| compound | symmetry | theory | remark | conduction-band effective mass [m_0] |
|---|---|---|---|---|
| K3NbS4 | I-43m | r²SCAN+rVV10 | - | 1.06 |
| Cd2Si2AsP3 | C2 | mBJ | - | 0.38 |
| monoclinic NaRbBi$_{2}$S$_{4}$ | C2 | optB86b-vdW | - | 0.46 |
| tetragonal Cs$_{2}$NaTaSe$_{4}$ | I$\bar{4}$2m | optB88-vdW | - | 0.77 |
| monoclinic LiAgO$_{2}$ | C2/c | DFT-PBEsol | - | 1.06 |
| rhombohedral KRhSe$_{2}$ | R3m | TASK | - | 0.48 |
| BiAlSb2S6 | R3m | HSE06+D3(BJ) | doubtful | 0.31 |
| Ag2InF5 | Immm | DFT-PBEsol | - | 0.46 |